- orthorhombic W2SiC (Pmm2): LAK density of states within about 0.4 eV of the Fermi level 0.465 states/eV per atom
- orthorhombic YAgZrS4 (yttrium silver zirconium sulfide) (Imma), Se on the S site (next to 1 Ag, 2 Y and 1 Zr), 1 out of 16: PBEsol substitution energy 0.47 eV
- monoclinic Ag4Cd2SiGeS8 (Pm): HSE06 onset of strong absorption (10 per μm) 3.525 eV, reflectance at 589 nm 18.92 %, refractive index at 589 nm 2.540, extinction coefficient at 589 nm 0.006, refractive index at 193 nm 2.408, extinction coefficient at 193 nm 1.415
- LaNiAl (P21/c), Sn substituting for Al, 1 in 8: r²SCAN+SOC density of states within about 0.4 eV of the Fermi level 0.538 states/eV per atom
- trigonal CoSe (cobalt selenide) (P-3m1): HISS density of states within about 0.4 eV of the Fermi level 0.658 states/eV per atom
- D019 WIr3 (P63/mmc), Ti on the Ir site, 1 out of 18: HSE06 density of states within about 0.4 eV of the Fermi level 0.461 states/eV per atom
- Au2CuSn4 (C2/m): HSE06 density of states within about 0.2 eV of the Fermi level 0.290 states/eV per atom
- rhombohedral La-Y compound La3Y2 (10-11) (R-3m), 9.3 Å thick layer: HSE06 calculated band gap 0.00 eV
- tetragonal Pt-Au compound Pt4Au (110) (I4/m), 13.3 Å thick layer: r2SCAN work function 5.31 eV
- tetragonal TiCuGeSi (P4/nmm): r²SCAN+SOC calculated band gap 0.00 eV
- orthorhombic IrPdGe2 (iridium palladium germanide) (Pmn21), (100) surface, 7.3 Å thick layer: LDA density of states within about 0.2 eV of the Fermi level 0.523 states/eV per atom
- orthorhombic La2GaTe (lanthanum gallium telluride) (Cmcm), Cd on the Ga site, 1 out of 8: MS-PBEl density of states within about 0.4 eV of the Fermi level 0.787 states/eV per atom